Calculated properties

rhombohedral HgSc₄As₄Se [R3m]
functional: HSE06
calculated band gap Eg: 2.14 eV

RbCdInI4Br2 [C2], -1.5% biaxial strain in the (001) plane
functional: HSE06
calculated minimum direct band gap: 3.064 eV
elastic strain energy: 1.864 meV atom⁻¹
mean in-plane normal stress in the tension-positive convention: -0.402 GPa

hexagonal AuAg₂Sn₃ [P6₃/mmc]
functional: WC
remark: doubtful: it includes the strain energy of another functional's geometry
formation energy: -0.10 eV/atom

Ta2WRu4Co [C2/m]
functional: vdW-DF
density of states N(E) averaged over approximately EF ± 0.2 eV: 1.099 states/eV per atom

Ni5Mn2Sb [I4/mmm]
functional: r2SCAN+rVV10
net spin moment: 0.00 μB per atom

Ta2WB6 [R-3m], -1% uniaxial strain along [11-20]
functional: LAK
calculated band gap Eg: 0.00 eV

monoclinic ordered Al₂Te₀.₅Se₂.₅ [C2]
functional: r²SCAN
onset of the high-absorption region (α ≥ 10/μm): 2.740 eV
spectral reflectance at 589 nm: 30.29 %
refractive index at 589 nm: 3.445
imaginary refractive index (589 nm): 0.094
refractive index at 193 nm: 2.265
imaginary refractive index (193 nm): 2.636

cubic MnFe₃ [Fm3̄m]
functional: PBEsol
density of states N(E) averaged over approximately EF ± 0.4 eV: 1.195 states/eV per atom
near-EF spin polarization: 47.59 %
maximum local spin moment: 2.140 Bohr magnetons